DFT results

compound & space group & case & functional & remark & E_vac − E_F [eV] \\
\hline
TiTaAl & #194 & (10-10) surface plane, 11.8 Å thick film & PBEsol & - & 3.95 \\
Y3Sn7 & #65 & (100) surface plane, 8.7 Å thick film & LDA & - & 3.86 \\
Sc5SiS5 & #12 & (100) surface plane, 16.5 Å thick film & HSE06 & - & 3.48 \\
AgCu6 & #71 & (100) surface plane, 3.9 Å thick film & PBEsol & - & 4.46 \\
PdAu3In & Cmcm & (001) surface, 7.9 Å film & r2SCAN & - & 4.78 \\
CoAl5 & #164 & (10-10) surface plane, 9.7 Å thick film & v2-sregTM & - & 4.19 \\
TaV5C6 & #12 & (010) surface plane, 13.3 Å thick film & WC & - & 4.34 \\
Pd8Cu2In & #12 & (100) surface plane, 19.8 Å thick film & PBEsol & - & 4.91 \\
Au3Sb2 & #166 & (11-20) surface plane, 4.0 Å thick film & rev-vdW-DF2 & - & 4.87 \\
MgSc2Fe & #123 & (110) surface plane, 6.6 Å thick film & HSEsol & - & 3.54 \\
Li2CaGe & Fm-3m & (110) surface, 13.9 Å film & PBEsol & doubtful & 2.86 \\
BaPdSn3 & #107 & (100) surface plane, 9.8 Å thick film & r2SCAN & - & 3.76 \\
La5CoAu2 & #55 & (010) surface plane, 18.6 Å thick film & MVS & - & 2.62 \\
Hf3Ti2TaN6 & C2/m & (010) surface, 9.3 Å film & HSE06 & - & 2.89 \\
VHf3NbC5 & Imm2 & (010) surface, 6.7 Å film & r2SCAN & - & 3.66 \\
CoCuSn6 & #148 & (10-10) surface plane, 7.0 Å thick film & BEEF-vdW & - & 4.28 \\
Nb5Au & #65 & (100) surface plane, 9.2 Å thick film & LDA & - & 4.74 \\
YRh2B2C & #139 & (100) surface plane, 5.6 Å thick film & PBEsol & - & 4.31 \\
L12 TiPd3 & - & (311) surface plane, 7.0 Å thick film & LDA & - & 4.62 \\
Pt8Ge & I4/mmm & (100) surface, 4.1 Å film & r2SCAN & - & 5.15 \\
CaZrIr2 & P4/mmm & (110) surface, 4.5 Å film & v2-sregTM & - & 3.64 \\
MgNi2In & - & (10-10) film, about 11 Å thick (on the ordered crystal's own axes), with Ga for the outermost In & HSE06 & - & 4.32 \\
InCu3Au4Sn4 & #12 & (100) surface plane, 6.6 Å thick film & PBEsol & doubtful: the k-mesh, or the interpolation on it, may be too coarse & 4.37 \\
ScNbN2 & P63/mmc & (11-20) surface, 6.1 Å film & r2SCAN+SOC & - & 3.21 \\